Relaxed structures from a DFT study of these cases:
- a regular Si-Si bond with added 2 F near the interface of SiO2 on relaxed Si0.25Ge0.75(001)
- a regular Si-Si bond near the interface of SiO2 on relaxed Si0.25Ge0.75(001)

They can include metastable forms and reference structures, such as a clean host or a free molecule. Learned potentials proposed many of the starting structures, and made any amorphous part.

A periodic cell (F2Ge70H4O72Si66, charge +2), relaxed in r2SCAN:
214
Lattice="11.2212 0 0 0 11.2212 0 0.0683 0.5976 30.4881" pbc="T T T"
H 2.713 8.489 0.038
O 10.659 5.601 0.099
O 3.592 11.129 0.423
O 11.044 0.19 0.512
Ge 6.695 1.154 0.46
Ge 1.692 7.437 0.46
O 5.396 9.322 0.459
Si 0.908 1.378 0.728
F 2.906 3.019 0.718
Si 4.062 4.148 0.681
F 5.815 5.747 0.655
Si 7.146 6.692 0.74
Si 9.744 4.5 0.857
Si 10.008 10.229 0.892
Si 5.966 8.495 1.75
Si 2.751 0.353 1.78
Ge 5.687 2.889 1.915
Ge 2.859 5.834 1.899
Ge 8.315 0.18 2.049
Ge 0.119 8.573 2.005
Ge 11.113 3.009 2.068
Ge 8.501 5.736 2.375
Ge 4.346 7.259 3.213
Ge 4.179 1.568 3.316
Ge 1.436 4.416 3.349
Ge 1.595 10.007 3.29
Ge 7.052 9.881 3.402
Ge 9.726 1.607 3.463
Ge 7.017 4.231 3.495
Ge 9.941 7.259 3.517
Ge 0.05 0.134 4.732
Si 2.841 2.999 4.747
Si 2.948 8.604 4.725
Ge 5.565 0.102 4.757
Ge 5.586 5.767 4.766
Si 8.425 2.953 4.942
Ge 0.061 5.753 4.877
Si 8.489 8.615 4.86
Ge 1.444 1.591 6.119
Si 4.198 4.364 6.141
Ge 1.523 7.221 6.134
Ge 7.068 7.162 6.146
Ge 7.009 1.512 6.183
Si 9.84 4.358 6.213
Si 4.224 9.951 6.169
Si 9.879 9.992 6.168
Ge 2.842 0.15 7.564
Ge 0.032 2.965 7.585
Ge 5.597 2.975 7.572
Ge 2.861 5.766 7.589
Ge 8.453 5.759 7.607
Ge 0.053 8.598 7.575
Ge 5.639 8.582 7.57
Ge 8.476 11.354 7.594
Ge 4.21 1.577 9.007
Ge 9.847 1.572 9.008
Ge 7.048 4.336 9.004
Ge 1.447 4.357 8.996
Ge 4.239 7.189 9.001
Ge 9.844 7.196 8.999
Ge 1.459 9.974 9.016
Ge 7.06 9.958 8.997
Si 2.846 2.991 10.419
Si 8.473 2.968 10.413
Ge 11.227 5.741 10.421
Ge 5.618 5.751 10.427
Si 2.861 8.583 10.422
Si 8.442 8.587 10.411
Ge 0.028 11.373 10.449
Ge 5.645 11.379 10.426
Ge 1.465 1.611 11.814
Ge 7.084 1.599 11.807
Si 9.828 4.332 11.791
Si 4.21 4.361 11.788
Ge 1.456 7.153 11.773
Ge 7.041 7.186 11.789
Si 4.244 9.962 11.769
Si 9.809 9.959 11.757
Ge 11.183 8.54 13.119
Ge 11.244 3.01 13.249
Ge 5.658 3.051 13.196
Ge 2.822 5.711 13.237
Ge 8.429 5.723 13.177
Ge 5.591 8.574 13.217
Ge 2.911 11.388 13.179
Ge 8.487 11.366 13.214
Ge 1.395 9.96 14.434
Ge 4.34 1.604 14.605
Ge 9.839 7.085 14.578
Ge 7.088 9.92 14.598
Ge 9.845 1.6 14.662
Ge 7.001 4.46 14.711
Ge 4.138 7.187 14.652
Ge 1.447 4.341 14.76
Si 8.509 8.526 15.949
Si 2.666 8.6 15.933
Si 8.433 3.022 16.021
Ge 0.087 11.342 15.976
Ge 5.755 11.36 16.022
Si 2.891 2.872 16.077
Ge 11.235 5.812 16.171
Ge 5.557 5.918 16.166
Si 10.306 9.509 17.133
Ge 3.771 10.367 17.058
Si 2.045 0.858 17.151
Si 0.837 7.84 17.269
Si 7.211 1.544 17.359
Si 4.261 4.306 17.425
Si 7.051 7.391 17.439
Ge 9.903 4.206 17.537
H 10.928 3.159 17.994
O 8.412 0.882 18.287
O 7.737 6.268 18.379
O 6.475 8.553 18.45
O 3.28 5.092 18.521
H 3.978 10.007 18.522
Si 5.554 2.67 18.575
O 9.885 9.932 18.666
O 1.862 0.803 18.802
O 1.042 7.728 18.907
O 4.357 1.63 19.006
Si 8.88 5.536 19.256
Si 8.994 11.072 19.4
Si 2.915 1.602 19.748
O 0.874 5.253 19.668
O 2.246 3.054 19.843
Si 2.357 4.639 19.785
O 9.943 6.662 19.755
O 6.302 3.156 19.922
Si 0.323 6.747 19.984
Si 6.629 9.146 19.96
O 7.689 10.36 20.048
O 9.953 0.619 20.472
O 5.181 9.673 20.487
O 8.153 4.883 20.55
Si 6.731 4.253 21.016
O 7.107 7.969 20.984
O 5.543 5.347 21.07
O 3.171 1.009 21.207
O 2.949 5.123 21.191
O 3.984 7.483 21.316
O 0.661 7.239 21.475
Si 4.411 8.982 21.75
Si 4.207 5.942 21.751
Si 10.544 11.479 21.953
O 3.119 9.822 22.205
O 9.984 9.988 22.194
O 0.934 11.422 22.174
O 6.931 3.471 22.399
Si 2.539 11.333 22.386
Si 6.905 7.95 22.598
O 5.546 8.803 22.921
O 9.938 1.289 23.03
Si 0.486 6.956 23.056
O 6.792 6.441 23.154
O 10.935 5.553 23.283
O 4.181 5.777 23.359
O 8.161 8.552 23.352
Si 9.626 9.145 23.511
O 3.064 0.644 23.823
O 1.907 6.98 23.799
O 10.789 8.075 23.754
Si 6.606 3.01 23.909
O 5.267 2.115 23.974
Si 9.406 1.981 24.388
O 7.796 2.051 24.419
O 9.982 3.468 24.439
Si 3.176 6.309 24.516
Si 10.123 5.048 24.586
Si 7.101 5.879 24.648
Si 4.108 1.38 24.824
O 6.493 4.378 24.79
O 8.703 5.788 24.785
O 9.499 10.063 24.804
O 2.756 5.068 25.445
O 3.91 7.42 25.432
O 3.298 2.519 25.613
O 9.905 1.194 25.716
O 6.483 6.929 25.735
O 10.987 5.38 25.91
O 4.74 11.588 25.935
Si 10.181 10.852 25.994
O 0.558 10.542 26.072
Si 3.282 3.9 26.418
Si 5.164 7.601 26.434
O 5.25 9.171 26.837
O 4.725 4.265 27.056
Si 4.495 10.569 27.172
O 2.892 10.366 27.339
O 9.543 10.323 27.394
Si 1.404 10.96 27.394
O 1.31 1.343 27.466
Si 10.765 5.122 27.474
O 2.289 3.746 27.668
O 10.948 3.547 27.848
O 4.943 6.787 27.828
O 9.267 5.602 27.902
Si 1.12 2.772 28.17
Si 5.207 5.244 28.242
O 0.646 6.025 28.267
O 6.779 4.955 28.484
O 5.015 11.155 28.623
Si 10.318 9.753 28.687
O 0.622 10.338 28.686
O 10.463 8.149 28.765
Si 8.152 5.55 29.057
Si 0.256 7.07 29.438
O 4.37 4.932 29.587
O 1.248 2.559 29.748
O 7.847 7.032 29.734
H 7.498 2.351 29.758
O 9.478 10.232 29.988
O 8.715 4.562 30.244
Si 5.1 11.342 30.238

A periodic cell (F2Ge70H4O72Si66), relaxed in r2SCAN:
214
Lattice="11.2212 0 0 0 11.2212 0 0.0683 0.5976 30.4881" pbc="T T T"
O 10.626 5.474 0.025
O 3.651 0.073 0.174
O 0.033 0.323 0.422
Ge 6.736 1.123 0.409
Si 7.363 6.756 0.442
Ge 1.622 7.427 0.436
F 7.672 8.298 0.362
F 5.761 6.535 0.497
O 5.28 9.311 0.458
Si 4.27 4.399 0.766
Si 10.147 10.398 0.806
Si 1.221 1.356 0.919
Si 9.768 4.39 0.886
Si 3.058 0.073 1.803
Ge 5.657 2.828 1.892
Ge 2.738 5.845 1.924
Ge 8.342 0.174 2.002
Ge 0.115 8.676 1.974
Ge 11.164 2.942 2.14
Si 4.891 9.366 2.091
Ge 8.436 5.757 2.256
Ge 4.177 7.349 3.29
Ge 4.108 1.571 3.379
Ge 1.366 4.432 3.433
Ge 9.852 7.337 3.428
Ge 6.896 9.975 3.371
Ge 1.539 10.092 3.381
Ge 9.653 1.624 3.499
Ge 6.931 4.32 3.466
Ge 5.504 5.832 4.743
Ge 5.585 0.23 4.826
Ge 11.154 0.161 4.764
Si 2.8 3.046 4.773
Ge 11.186 5.858 4.842
Si 2.795 8.64 4.818
Si 8.378 8.669 4.777
Si 8.358 3.029 4.905
Ge 1.377 1.618 6.126
Ge 7.011 7.217 6.131
Si 4.14 4.425 6.168
Si 9.78 4.422 6.195
Ge 1.401 7.266 6.213
Si 4.179 10.016 6.169
Si 9.758 10.014 6.175
Ge 6.976 1.629 6.252
Ge 5.583 8.637 7.547
Ge 2.79 0.192 7.554
Ge 8.413 0.188 7.597
Ge 11.194 3.018 7.556
Ge 5.547 3.057 7.595
Ge 2.782 5.809 7.591
Ge 8.397 5.809 7.581
Ge 11.16 8.649 7.592
Ge 4.158 1.623 9.009
Ge 9.81 1.612 9.008
Ge 1.389 4.386 9.006
Ge 7.008 4.4 9.024
Ge 4.187 7.236 8.993
Ge 9.77 7.231 9.024
Ge 1.398 10.015 9.014
Ge 7.003 10.003 9.004
Si 2.798 3.026 10.406
Si 8.434 3.007 10.391
Ge 5.571 5.807 10.409
Ge 11.173 5.772 10.409
Si 2.812 8.624 10.398
Si 8.383 8.632 10.404
Ge 5.587 11.417 10.411
Ge 11.209 11.416 10.436
Si 9.771 9.993 11.749
Ge 1.433 1.641 11.815
Ge 7.048 1.63 11.793
Si 4.176 4.397 11.775
Si 9.789 4.355 11.789
Ge 1.417 7.184 11.763
Ge 6.993 7.226 11.792
Si 4.197 9.995 11.767
Ge 8.391 5.752 13.148
Ge 11.148 8.571 13.094
Ge 11.214 3.036 13.228
Ge 5.624 3.083 13.167
Ge 2.797 5.745 13.213
Ge 5.55 8.607 13.204
Ge 2.873 11.414 13.167
Ge 8.451 11.395 13.189
Ge 1.365 9.975 14.429
Ge 4.318 1.628 14.587
Ge 9.821 1.617 14.64
Ge 9.81 7.105 14.555
Ge 4.122 7.205 14.65
Ge 7.059 9.945 14.585
Ge 1.429 4.363 14.733
Ge 6.978 4.483 14.69
Si 8.484 8.543 15.928
Si 2.645 8.612 15.924
Si 8.414 3.039 15.988
Ge 0.059 11.361 15.966
Ge 5.74 11.389 16.006
Si 2.864 2.892 16.055
Ge 11.226 5.836 16.132
Ge 5.557 5.941 16.161
Ge 3.755 10.384 17.038
Si 2.022 0.875 17.128
Si 10.296 9.505 17.102
Si 7.223 1.556 17.34
Si 0.826 7.839 17.264
Si 4.273 4.297 17.387
Ge 9.907 4.216 17.481
Si 7.064 7.403 17.452
H 10.932 3.171 17.945
O 8.438 0.894 18.266
O 7.779 6.3 18.403
Si 5.556 2.662 18.538
O 3.339 5.067 18.542
O 6.5 8.549 18.504
H 3.959 10.026 18.509
O 9.858 9.895 18.645
O 1.85 0.818 18.79
O 1.032 7.702 18.912
O 4.37 1.599 18.958
Si 8.912 5.504 19.234
Si 9.012 11.071 19.363
Si 2.944 1.57 19.721
O 0.933 5.208 19.668
Si 2.42 4.61 19.797
O 9.98 6.59 19.817
O 2.312 3.029 19.902
O 6.206 3.173 19.933
Si 0.364 6.692 19.988
Si 6.678 9.165 19.994
O 7.704 10.409 20.058
O 10.012 0.58 20.429
O 8.18 4.805 20.508
O 5.235 9.677 20.554
Si 6.736 4.255 20.989
O 7.213 8.032 21.044
O 5.631 5.435 21.061
O 3.221 0.934 21.163
O 3.024 5.108 21.201
O 3.999 7.494 21.332
O 0.75 7.13 21.491
Si 4.269 5.956 21.739
Si 4.461 8.969 21.799
Si 10.59 11.399 21.897
O 10.111 9.868 22.101
O 0.975 11.417 22.17
O 3.171 9.807 22.275
O 6.889 3.481 22.385
Si 2.582 11.321 22.377
Si 7.008 7.991 22.655
O 9.891 1.149 22.973
O 5.589 8.746 22.973
Si 0.589 6.855 23.072
O 7.006 6.462 23.175
O 4.295 5.774 23.348
O 11.142 5.418 23.381
O 8.205 8.703 23.442
Si 9.752 9.111 23.475
O 10.794 7.922 23.706
O 3.096 0.686 23.796
O 2.007 6.961 23.836
Si 6.613 3.023 23.901
O 5.193 2.275 24.051
O 9.797 3.421 24.175
O 7.714 1.917 24.32
Si 9.328 1.901 24.279
Si 3.27 6.228 24.52
Si 10.214 4.897 24.598
Si 7.299 5.881 24.665
O 9.9 10.088 24.714
Si 4.122 1.366 24.849
O 6.694 4.379 24.806
O 8.903 5.818 24.845
O 2.824 4.922 25.349
O 4.012 7.263 25.509
O 9.868 1.238 25.656
O 6.637 6.917 25.73
O 3.264 2.365 25.782
O 4.848 11.508 25.831
O 11.064 4.855 25.968
Si 10.366 10.95 25.957
O 0.759 10.918 26.113
Si 3.278 3.829 26.44
Si 5.302 7.518 26.45
O 5.345 9.098 26.792
O 4.723 4.207 27.064
Si 4.633 10.524 27.114
O 9.714 10.291 27.284
O 3.033 10.365 27.325
Si 1.575 11.005 27.515
Si 10.805 4.882 27.555
O 2.303 3.82 27.706
O 9.237 5.214 27.815
O 5.158 6.692 27.845
O 1.564 1.316 27.987
O 11.095 3.434 28.245
O 0.527 6.06 28.168
Si 5.266 5.134 28.261
Si 1.353 2.812 28.525
O 6.768 4.612 28.529
O 5.224 11.116 28.515
Si 10.398 9.753 28.647
O 0.765 10.125 28.608
O 10.341 8.151 28.852
Si 8.182 5.201 29.026
Si 0.175 7.039 29.422
O 7.874 6.721 29.513
O 4.397 4.987 29.644
H 7.5 2.348 29.702
O 9.644 10.504 29.846
O 1.728 2.857 30.087
Si 5.165 11.329 30.138
O 8.778 4.341 30.273
H 2.773 8.975 30.421

A periodic cell (F2Ge70H4O72Si66, charge +2), relaxed in HSE06:
214
Lattice="11.2212 0 0 0 11.2212 0 0.0683 0.5976 30.4881" pbc="T T T"
O 10.505 5.55 0.024
F 7.225 8.214 0.015
O 11.104 0.398 0.332
Si 7.245 6.668 0.3
Ge 1.561 7.433 0.337
F 5.633 6.187 0.4
O 3.48 11.214 0.42
Ge 6.619 1.111 0.452
Si 4.353 4.539 0.663
Si 0.937 1.549 0.822
O 5.073 9.332 0.819
Si 10.082 10.411 0.753
Si 9.627 4.482 0.863
Si 2.707 0.421 1.835
Ge 2.693 5.847 1.829
Ge 5.656 2.921 1.863
Ge 0.097 8.7 1.889
Ge 8.334 0.228 1.97
Ge 11.018 3.078 2.145
Ge 8.319 5.893 2.233
Si 5.514 8.774 2.264
Ge 4.122 1.668 3.328
Ge 1.539 10.058 3.303
Ge 1.376 4.44 3.398
Ge 4.12 7.179 3.359
Ge 9.868 7.373 3.391
Ge 9.653 1.63 3.509
Ge 6.938 4.333 3.461
Ge 7.092 10.031 3.48
Ge 11.213 0.171 4.739
Ge 5.524 0.232 4.785
Si 2.795 3.057 4.778
Ge 5.521 5.776 4.823
Ge 11.189 5.861 4.802
Si 2.818 8.677 4.791
Si 8.365 3.045 4.902
Si 8.468 8.649 4.862
Ge 1.395 1.628 6.132
Ge 6.975 1.623 6.217
Si 4.133 4.397 6.205
Si 9.794 4.431 6.183
Ge 7.024 7.216 6.157
Ge 1.409 7.272 6.176
Si 4.186 10.014 6.17
Si 9.835 10.03 6.194
Ge 2.798 0.197 7.563
Ge 8.434 0.196 7.574
Ge 5.546 3.027 7.606
Ge 11.2 3.029 7.552
Ge 2.782 5.818 7.585
Ge 8.418 5.8 7.592
Ge 5.597 8.642 7.555
Ge 11.203 8.65 7.608
Ge 4.17 1.607 9.031
Ge 9.819 1.619 9.003
Ge 1.396 4.391 9.007
Ge 7.021 4.384 9.022
Ge 4.194 7.235 8.992
Ge 9.792 7.229 9.027
Ge 1.425 10.013 9.033
Ge 7.027 10.008 8.996
Si 2.806 3.028 10.407
Si 8.445 3.002 10.396
Ge 5.58 5.799 10.402
Ge 11.187 5.771 10.418
Si 2.832 8.619 10.409
Si 8.399 8.63 10.399
Ge 5.612 11.409 10.42
Ge 11.218 11.42 10.434
Si 9.783 9.989 11.746
Ge 1.442 1.642 11.817
Ge 7.064 1.627 11.804
Si 4.185 4.393 11.774
Si 9.798 4.351 11.789
Ge 1.434 7.181 11.773
Ge 7.006 7.221 11.787
Si 4.218 9.986 11.77
Ge 8.4 5.746 13.145
Ge 11.159 8.57 13.094
Ge 11.221 3.035 13.231
Ge 5.634 3.081 13.168
Ge 2.81 5.737 13.219
Ge 5.562 8.597 13.207
Ge 2.891 11.411 13.161
Ge 8.467 11.387 13.195
Ge 1.382 9.976 14.424
Ge 4.33 1.621 14.588
Ge 9.832 1.616 14.646
Ge 9.822 7.098 14.55
Ge 7.074 9.932 14.586
Ge 1.437 4.356 14.739
Ge 6.988 4.478 14.692
Ge 4.133 7.199 14.658
Si 8.496 8.527 15.925
Si 2.651 8.611 15.92
Si 2.876 2.882 16.05
Si 8.423 3.036 15.992
Ge 0.08 11.362 15.956
Ge 5.752 11.381 15.999
Ge 11.224 5.826 16.131
Ge 5.568 5.928 16.164
Ge 3.768 10.381 17.033
Si 2.041 0.872 17.133
Si 10.306 9.509 17.082
Si 0.824 7.838 17.249
Si 7.225 1.553 17.341
Si 4.275 4.285 17.387
Ge 9.916 4.203 17.493
Si 7.084 7.379 17.456
H 10.949 3.152 17.93
O 8.44 0.9 18.262
O 7.788 6.265 18.395
Si 5.552 2.65 18.541
O 3.329 5.058 18.518
O 6.528 8.534 18.489
H 3.985 10.012 18.498
O 9.871 9.914 18.614
O 1.864 0.819 18.787
O 1.01 7.699 18.89
O 4.365 1.596 18.961
Si 8.909 5.482 19.254
Si 9.027 11.076 19.352
Si 2.942 1.578 19.731
O 0.935 5.218 19.659
Si 2.418 4.615 19.783
O 9.974 6.571 19.824
O 2.307 3.036 19.886
O 6.22 3.162 19.917
Si 0.356 6.695 19.979
Si 6.696 9.164 19.976
O 7.725 10.401 20.035
O 10.033 0.574 20.416
O 8.175 4.779 20.523
O 5.248 9.679 20.509
Si 6.726 4.228 20.995
O 7.216 8.038 21.035
O 5.632 5.413 21.062
O 3.214 0.969 21.186
O 3.03 5.116 21.177
O 4.029 7.493 21.29
O 0.742 7.159 21.473
Si 4.273 5.961 21.717
Si 4.469 8.974 21.749
Si 10.608 11.407 21.889
O 10.112 9.888 22.109
O 3.166 9.796 22.202
O 0.988 11.417 22.189
O 6.823 3.439 22.388
Si 2.596 11.306 22.374
Si 6.996 8.013 22.64
O 5.583 8.779 22.94
O 9.906 1.163 22.955
Si 0.574 6.891 23.05
O 6.971 6.489 23.172
O 11.118 5.456 23.34
O 4.272 5.805 23.328
O 8.194 8.714 23.43
Si 9.736 9.128 23.471
O 10.784 7.949 23.704
O 3.156 0.581 23.817
O 1.985 6.993 23.826
Si 6.599 3.003 23.917
O 9.813 3.438 24.133
Si 9.345 1.922 24.249
O 5.224 2.198 24.159
O 7.737 1.934 24.322
Si 10.19 4.923 24.541
Si 3.247 6.255 24.491
Si 7.267 5.888 24.644
O 9.86 10.09 24.728
O 6.666 4.385 24.788
O 8.871 5.817 24.817
Si 4.106 1.308 24.904
O 2.799 4.94 25.308
O 3.989 7.269 25.51
O 9.886 1.266 25.633
O 3.167 2.35 25.706
O 6.614 6.92 25.73
O 11.037 4.891 25.917
Si 10.322 10.971 25.948
O 4.749 11.515 26.03
O 0.707 10.895 26.156
Si 3.223 3.809 26.355
Si 5.276 7.498 26.453
O 5.292 9.061 26.901
O 4.677 4.126 26.996
Si 4.535 10.457 27.25
O 9.633 10.352 27.285
O 2.938 10.246 27.411
Si 10.749 4.82 27.482
Si 1.514 10.966 27.55
O 2.256 3.814 27.634
O 9.174 5.095 27.764
O 5.14 6.609 27.819
O 1.612 1.279 28.014
O 11.046 3.35 28.117
Si 5.216 5.042 28.186
O 0.433 5.983 28.182
Si 1.316 2.795 28.431
O 6.701 4.485 28.506
Si 10.301 9.752 28.616
O 0.654 10.157 28.665
O 10.273 8.14 28.76
O 5.022 10.963 28.758
Si 8.118 5.081 28.956
O 7.803 6.611 29.422
Si 0.076 7.025 29.36
O 4.338 4.894 29.571
H 7.326 2.209 29.654
O 9.524 10.411 29.867
O 1.612 2.927 30.015
O 8.715 4.311 30.266
H 2.731 8.959 30.328
Si 4.991 11.287 30.354

A periodic cell (F2Ge70H4O72Si66), relaxed in HSE06:
214
Lattice="11.2212 0 0 0 11.2212 0 0.0683 0.5976 30.4881" pbc="T T T"
O 10.539 5.569 0.075
O 0.011 0.358 0.426
Ge 6.688 1.125 0.482
Ge 1.625 7.407 0.475
O 5.304 9.258 0.472
O 3.598 11.142 0.455
F 5.505 5.704 0.648
F 8.611 8.205 0.636
Si 4.389 4.517 0.706
Si 7.512 7.032 0.765
Si 10.13 10.422 0.771
Si 1.058 1.526 0.856
Si 9.681 4.487 0.931
Si 2.808 0.376 1.849
Si 5.863 8.388 1.753
Ge 5.632 2.851 1.902
Ge 2.733 5.765 1.913
Ge 0.102 8.673 1.942
Ge 8.361 0.167 2.008
Ge 11.08 3.03 2.137
Ge 8.456 5.73 2.433
Ge 4.261 7.22 3.23
Ge 7.041 9.841 3.342
Ge 1.586 10.033 3.308
Ge 4.191 1.578 3.386
Ge 1.396 4.395 3.438
Ge 9.694 1.594 3.503
Ge 6.959 4.218 3.514
Ge 9.951 7.3 3.498
Ge 0.035 0.145 4.739
Si 2.922 8.616 4.72
Ge 5.616 11.312 4.737
Si 2.835 3.002 4.786
Ge 5.55 5.759 4.765
Si 8.488 8.626 4.831
Si 8.403 2.968 4.938
Ge 0.046 5.809 4.884
Ge 1.433 1.589 6.144
Ge 7.061 7.17 6.129
Ge 7.014 1.516 6.202
Si 4.186 4.372 6.181
Si 9.825 4.381 6.209
Ge 1.519 7.243 6.167
Si 4.232 9.959 6.154
Si 9.864 9.992 6.176
Ge 5.637 8.589 7.54
Ge 2.847 11.368 7.546
Ge 0.017 2.985 7.566
Ge 5.597 2.974 7.564
Ge 2.85 5.779 7.591
Ge 8.442 5.768 7.586
Ge 0.038 8.609 7.569
Ge 8.48 11.363 7.585
Ge 4.205 1.58 9.007
Ge 9.85 1.581 9.009
Ge 7.048 4.342 9.004
Ge 1.437 4.364 9
Ge 4.244 7.202 9
Ge 9.833 7.202 9.001
Ge 1.459 9.979 9.016
Ge 7.06 9.96 8.99
Si 2.844 2.998 10.396
Si 8.474 2.976 10.39
Ge 11.218 5.745 10.402
Ge 5.62 5.758 10.4
Si 2.865 8.589 10.401
Si 8.439 8.596 10.391
Ge 0.033 11.382 10.428
Ge 5.643 11.38 10.4
Si 9.811 9.964 11.742
Ge 1.471 1.617 11.806
Ge 7.087 1.601 11.79
Si 9.826 4.334 11.779
Si 4.212 4.368 11.769
Ge 1.456 7.159 11.761
Ge 7.041 7.191 11.778
Si 4.246 9.967 11.758
Ge 8.434 5.729 13.146
Ge 11.184 8.547 13.091
Ge 11.246 3.016 13.219
Ge 5.66 3.057 13.159
Ge 2.831 5.718 13.207
Ge 5.592 8.579 13.194
Ge 2.916 11.389 13.154
Ge 8.49 11.368 13.183
Ge 1.4 9.96 14.42
Ge 4.346 1.609 14.578
Ge 9.847 1.603 14.633
Ge 9.841 7.092 14.558
Ge 4.145 7.192 14.64
Ge 7.093 9.925 14.581
Ge 1.452 4.348 14.73
Ge 7.006 4.464 14.678
Si 8.514 8.53 15.933
Si 2.665 8.599 15.923
Ge 0.095 11.352 15.947
Si 2.889 2.875 16.037
Si 8.435 3.023 15.982
Ge 5.762 11.373 15.995
Ge 11.246 5.822 16.137
Ge 5.58 5.923 16.141
Ge 3.776 10.377 17.03
Si 2.052 0.869 17.124
Si 10.321 9.515 17.098
Si 7.221 1.559 17.334
Si 0.837 7.838 17.263
Si 4.276 4.294 17.367
Si 7.078 7.386 17.44
Ge 9.922 4.199 17.483
H 10.943 3.151 17.954
O 8.421 0.905 18.275
O 7.777 6.267 18.378
Si 5.551 2.67 18.532
O 3.322 5.083 18.488
O 6.514 8.529 18.487
H 3.981 10.016 18.499
O 9.896 9.946 18.631
O 1.871 0.828 18.782
O 1.021 7.708 18.913
O 4.377 1.604 18.965
Si 8.905 5.489 19.227
Si 9.021 11.089 19.361
O 0.926 5.223 19.647
Si 2.947 1.597 19.717
Si 2.418 4.638 19.755
O 9.965 6.587 19.79
O 2.316 3.059 19.857
O 6.202 3.204 19.912
Si 0.343 6.697 19.98
Si 6.676 9.164 19.971
O 7.726 10.384 20.036
O 9.994 0.629 20.431
O 8.168 4.811 20.508
O 5.231 9.704 20.496
Si 6.719 4.27 20.985
O 7.164 8.034 21.042
O 3.026 5.148 21.147
O 5.621 5.451 21.073
O 3.201 1.009 21.182
O 4.007 7.532 21.296
O 0.688 7.127 21.492
Si 4.254 5.996 21.718
Si 4.443 9.019 21.744
Si 10.579 11.476 21.905
O 10.078 9.956 22.105
O 3.14 9.846 22.193
O 0.964 11.471 22.176
O 6.853 3.492 22.377
Si 2.571 11.358 22.374
Si 6.948 8.041 22.65
O 5.553 8.843 22.937
O 9.91 1.252 22.978
Si 0.518 6.904 23.078
O 6.886 6.54 23.225
O 4.226 5.836 23.325
O 11.032 5.501 23.429
O 8.168 8.736 23.399
Si 9.7 9.177 23.455
O 10.762 8.014 23.694
O 3.116 0.649 23.81
O 1.938 6.997 23.826
Si 6.579 3.046 23.896
O 5.19 2.249 24.052
O 7.706 1.971 24.315
Si 9.317 1.967 24.295
O 9.774 3.489 24.258
Si 3.21 6.285 24.502
Si 10.11 4.992 24.652
Si 7.173 5.929 24.7
O 9.78 10.155 24.694
O 6.603 4.41 24.786
Si 4.114 1.369 24.869
O 8.775 5.876 24.865
O 2.8 4.965 25.321
O 3.925 7.345 25.483
O 9.832 1.278 25.666
O 3.226 2.399 25.733
O 6.504 6.927 25.799
Si 10.295 10.978 25.938
O 4.832 11.564 25.92
O 10.911 5.031 26.043
O 0.686 10.911 26.063
Si 3.233 3.857 26.403
Si 5.166 7.555 26.498
O 5.236 9.131 26.88
O 4.671 4.21 27.054
Si 4.558 10.577 27.194
O 9.655 10.3 27.255
O 2.953 10.464 27.31
Si 1.484 11.067 27.466
O 2.193 3.854 27.614
Si 10.675 5.03 27.63
O 1.383 1.388 27.894
O 4.929 6.707 27.862
O 9.152 5.468 27.987
O 10.972 3.548 28.244
O 0.491 6.126 28.237
Si 5.137 5.152 28.279
Si 1.224 2.886 28.442
O 6.688 4.819 28.564
Si 10.358 9.813 28.624
O 0.72 10.179 28.576
O 5.059 11.144 28.648
O 10.316 8.225 28.88
Si 8.043 5.446 29.168
Si 0.126 7.109 29.475
O 4.252 4.821 29.603
H 7.411 2.315 29.728
O 7.688 6.92 29.767
O 9.632 10.652 29.776
O 1.644 2.89 29.996
Si 5.099 11.306 30.286
O 8.631 4.493 30.357
H 2.78 8.955 30.464
